1. Na5NpO6 (C2/m, #12), +2.25% (100) biaxial strain: r²SCAN+D3(BJ)+SOC calculated smallest direct gap 1.225 eV
2. Sn2ZnS3 (I4/mmm, #139): r²SCAN+rVV10 density of states within about 0.2 eV of the Fermi level 0.069 states/eV per atom
3. SrCaTi2N4 (P4mm): r²SCAN volume 14 Å³/atom
4. Co2NiAl (P4/mmm, #123): PBEsol+SOC density of states within about 0.2 eV of the Fermi level 1.228 states/eV per atom, largest spin moment on one atom 1.301 μB, largest orbital moment on one atom, in size 0.074 μB
5. Ta4AuC2Bi (P-6m2): GGA-PBEsol density of states within about 0.2 eV of the Fermi level 0.400 states/eV per atom
6. Zr2NbSi2 (P4/mbm, #127): SG4 density of states within about 0.2 eV of the Fermi level 0.413 states/eV per atom
7. Ge2H6O2S (Cmcm), -1.5% uniaxial strain along [010]: evGW0@r²SCAN calculated smallest direct gap 5.676 eV
8. Ta3W2Nb3 (Imm2, #44): PET-OMat-S (machine-learned potential) (remark: without LO-TO splitting) top optical phonon 217 cm-1